Formula, Space group, Method, Result
ZnTeO4, "Pbcn, No. 60", HSE06, calculated band gap 2.49 eV
Rb3BO4, "P21/c, No. 14", HSE06, total magnetic moment per atom 0.00 μ_B/atom